Simulation summary

* AlN(0001), with three F for every four top Al atoms, C atom (bonded to 3 H, and to Al of the surface) of intact adsorbed InMe3, coverage 1.00 per nm²: PBEsol ΔSCF on r2SCAN+rVV10 geometries (remark: not checked against measurements; the slab has an unscreened polarization field; partly dissociated, with a bond stretched by over 18%; at best metastable, as a reacted form is lower; a bond of the surface opens) C 1s XPS chemical shift vs. gas-phase In(CH3)3 (C bonded to 3 H and In) -0.01 eV
* clean Cu(111), C atom (bonded to 3 H and Si; one of 3 alike) of intact adsorbed SiMe3(NH2), coverage 1.14 per nm²: r2SCAN ΔSCF on r2SCAN+rVV10 geometries (remark: not checked against measurements; the hole is probably overscreened in this small cell) core-level C 1s binding-energy shift (relative to C bonded to 3 H and Si in gaseous SiMe3(NH2), after adding the adsorbate-free surface's work function) -0.55 eV, final-state (screening) part of the C 1s shift (relative to C bonded to 3 H and Si in gaseous SiMe3(NH2), after adding the adsorbate-free surface's work function) -1.93 eV
* HfO2(001) (monoclinic, clean surface), C atom (bonded to 3 H and Si; one of 3 alike) of intact adsorbed SiMe3(NMe2), coverage 0.95 per nm²: r2SCAN ΔSCF on r2SCAN+rVV10 geometries (remark: not checked against measurements; the surface is metastable, as it has a lower form; a bond of the surface opens) shift in carbon 1s binding energy from its value for C bonded to 3 H and one Si in N,N-dimethyltrimethylsilylamine vapour 0.01 eV, C 1s core-level shift in the initial-state approximation, referenced to C bonded to 3 H and Si in gaseous Me3SiNMe2 1.18 eV, relaxation contribution to the C 1s XPS chemical shift (referenced to C with 3 H and one Si as bonded neighbors in TMSDMA vapor) -1.17 eV
* Si(111)–CH3 (one Si–CH3 bond on each surface Si), C atom (in C2H4; bonded to 2 H and C, and to C of the surface) of reacted C2H4 (turned into C3H7 (with CH3 from the slab, on Si)), coverage 0.87 per nm²: r2SCAN ΔSCF on r2SCAN+rVV10 geometries (remark: not checked against measurements; other products may be lower) C 1s CLS vs. the C site with 2 H and one C as bonded neighbors in gas-phase C2H4 -1.90 eV, C 1s chemical shift in the initial-state approximation, referenced to carbon bonded to 2 H and one C in the free C2H4 molecule -0.04 eV, final-state contribution to the C 1s core-level shift relative to C bonded to 2 H and C in gas-phase C2H4 -1.86 eV
* hydroxylated m-ZrO2(-111) slab with 4.5 bridge-bonded OH per nm² of surface, C atom (bonded to O and 2 C, and to O of the surface) of intact adsorbed acetone, coverage 0.75 per nm²: r2SCAN ΔSCF on r2SCAN+rVV10 geometries (remark: not checked against measurements; a bond of the surface opens) core-level C 1s binding-energy shift (relative to C bonded to O and 2 C in gaseous acetone) -1.25 eV, initial-state part of the C 1s shift (relative to C bonded to O and 2 C in gaseous acetone) 0.61 eV, final-state (screening) part of the C 1s shift (relative to C bonded to O and 2 C in gaseous acetone) -1.86 eV
* silanol-terminated SiO2 (α-cristobalite, (101) face) with 4.9 single ≡Si–OH sites per nm², C atom (in C2H7O3Si; bonded to 3 H and Si; one of 2 alike) of the adsorbed product of the step O-SiHMe2* + O3 → O-SiMe2(OOOH)* (earlier: SiH2Me2 binds at O-H and loses H as H2), coverage 0.61 per nm²: r2SCAN ΔSCF on r2SCAN+rVV10 geometries (remark: not checked against measurements; the product may have lower forms) core-level C 1s binding-energy shift (relative to C bonded to 3 H and Si in gaseous SiH2Me2) -0.43 eV, initial-state part of the C 1s shift (relative to C bonded to 3 H and Si in gaseous SiH2Me2) 0.32 eV, final-state (screening) part of the C 1s shift (relative to C bonded to 3 H and Si in gaseous SiH2Me2) -0.75 eV
* bare GaN(10-10) surface, C atom (bonded to 2 O, and to N of the surface) of intact adsorbed CO2, coverage 1.01 per nm²: r2SCAN ΔSCF on r2SCAN+rVV10 geometries (remark: not checked against measurements; less sure, as electrons probably drifted into a level that the hole pulls down) ΔBE(C 1s) vs. gas-phase CO2 (reference C bonded to 2 O) -3.91 eV, screening contribution to the C 1s binding energy shift with respect to C bound to 2 O atoms in gaseous CO2 -3.52 eV
* clean Ir(111), C atom (in C10H9Co2O4; bonded to O and Co; one of 2 alike) of reacted dicobalt hexacarbonyl tert-butylacetylene (split into C10H9Co2O4 (on Ir), 2 × CO (on Ir) and H (on Ir)), coverage 0.63 per nm²: r2SCAN ΔSCF on r2SCAN+rVV10 geometries (remark: not checked against measurements; other products may be lower) core-level C 1s binding-energy shift (relative to C bonded to O and Co in gaseous CCTBA, a mean over 6 such atoms, after adding the adsorbate-free surface's work function) -1.88 eV, initial-state part of the C 1s shift (relative to C bonded to O and Co in gaseous CCTBA, a mean over 6 such atoms, after adding the adsorbate-free surface's work function) 0.33 eV, final-state (screening) part of the C 1s shift (relative to C bonded to O and Co in gaseous CCTBA, a mean over 6 such atoms, after adding the adsorbate-free surface's work function) -2.21 eV
* Ru(0001), with a full layer of H in fcc hollows, C atom (in a molecule with no bond to the surface; bonded to 3 H and Si; one of 3 alike) of intact adsorbed trimethyl(pyrrolidino)silane, coverage 0.99 per nm²: r2SCAN ΔSCF on r2SCAN+rVV10 geometries (remark: not checked against measurements; the hole is probably overscreened in this small cell) core-level C 1s binding-energy shift (relative to C bonded to 3 H and Si in gaseous SiMe3(NC4H8), after adding the adsorbate-free surface's work function) -0.82 eV, final-state (screening) part of the C 1s shift (relative to C bonded to 3 H and Si in gaseous SiMe3(NC4H8), after adding the adsorbate-free surface's work function) -1.37 eV
* bare θ-TaN(0001), ending in Ta, C atom (in C4H12NSi; bonded to 3 H and N; C-N 1.46 Å) of reacted SiMe2(NMe2)2 (split into C4H12NSi (on Ta) and C2H6N (on Ta)), coverage 1.12 per nm²: PBEsol ΔSCF on r2SCAN+rVV10 geometries (remark: not checked against measurements; the surface is metastable, as it has a lower form; other products may be lower) vacuum-referenced C 1s binding-energy shift (work function of the adsorbate-free surface added) vs. gas-phase SiMe2(NMe2)2 (C bonded to 3 H and N) -0.21 eV
* clean W(110), C atom (bonded to H and 2 C, and to 3 W of the surface) of intact adsorbed tricarbonyl(1,3-cyclohexadiene)ruthenium, coverage 0.88 per nm²: r2SCAN ΔSCF on r2SCAN+rVV10 geometries (remark: not checked against measurements; partly dissociated, with a bond stretched by over 18%) core-level C 1s binding-energy shift (relative to C bonded to H, 2 C and Ru in gaseous Ru(chd)(CO)3, 1.43, 1.51 and 2.22 Å from its heavy neighbours, after adding the adsorbate-free surface's work function) -0.35 eV, initial-state part of the C 1s shift (relative to C bonded to H, 2 C and Ru in gaseous Ru(chd)(CO)3, 1.43, 1.51 and 2.22 Å from its heavy neighbours, after adding the adsorbate-free surface's work function) 2.08 eV, final-state (screening) part of the C 1s shift (relative to C bonded to H, 2 C and Ru in gaseous Ru(chd)(CO)3, 1.43, 1.51 and 2.22 Å from its heavy neighbours, after adding the adsorbate-free surface's work function) -2.43 eV
* Si0.5Ge0.5(100)(2×1) surface with one hydrogen atom bonded to each end of every dimer, C atom (in C6H18N3Sn; bonded to 3 H and N; one of 6 alike) of the adsorbed product of the step Si-H* + Sn(NMe2)4 → Si-Sn(NMe2)3* + HNMe2, coverage 0.82 per nm²: HSE06 ΔSCF on r2SCAN+rVV10 geometries (remark: not checked against measurements; one random arrangement of the alloy; the product may have lower forms) C 1s core-level shift relative to C bonded to 3 H and N in gas-phase Sn(NMe2)4 -1.17 eV
* surface-hydroxylated (0001) α-Al2O3 (areal density of bridging OH = 15.3 nm⁻²), C atom (bonded to 2 H, O and C; one of 5 alike) of intact adsorbed Nb(OEt)5, coverage 0.73 per nm²: PBEsol ΔSCF on r2SCAN+rVV10 geometries (remark: not checked against measurements) core-level C 1s binding-energy shift (relative to C bonded to 2 H, O and C in gaseous Nb(OEt)5) -0.88 eV
* bare GaAs(110) surface, C atom (bonded to 3 H and N; one of 6 alike) of intact adsorbed HfCp(NMe2)3, coverage 0.74 per nm²: r2SCAN ΔSCF on r2SCAN+rVV10 geometries (remark: not checked against measurements) carbon 1s binding energy relative to that of C bonded to 3 H and one N in cyclopentadienyl tris(dimethylamino)hafnium vapour -0.47 eV, C 1s BE shift (initial-state only, vs. C bound to 3 H and N in CpHf(NMe2)3 gas) 1.20 eV, final-state (relaxation) contribution to the C 1s binding-energy shift vs C bound to 3 H and one N in gaseous CpHf(NMe2)3 -1.67 eV
* dimerized Ge(100) (2×1) fully covered by OH/H pairs, one per dimer, with the OH groups in line along one side of the row, C atom (in C2H5; bonded to 2 H and C, and to Ge of the surface) of reacted ZnEt2 (split into C2H6OZn (with OH from the slab, on O) and C2H5 (on Ge)), coverage 0.78 per nm²: PBEsol ΔSCF on r2SCAN+rVV10 geometries (remark: not checked against measurements; other products may be lower) carbon 1s core-level binding energy shift relative to C with 2 H, C and Zn neighbours in gaseous diethylzinc -0.89 eV
* 4H-silicon carbide, Sc_Si defect, 4H polytype, charge -1, on the Si site with 4 C at 1.88 to 1.89 Å, atom: C with 3 Si at 1.82 to 1.83 Å and 1 Sc at 2.11 Å, 2.1 Å from the defect: r2SCAN ΔSCF (remark: such values missed their lab check) C 1s core-level shift relative to the same site in the perfect crystal -1.40 eV, C 1s core-level binding energy shift relative to the average over C sites in the perfect crystal -1.43 eV, initial-state term of ΔEB(C 1s) (defective minus perfect crystal, same site) -1.35 eV, ΔEB(C 1s) due to final-state effects (vs. the same site in the pristine host) -0.05 eV